Simulation summary

[r2SCAN] CoMg4Y (Pmma): volume = 21.7 Å³ per atom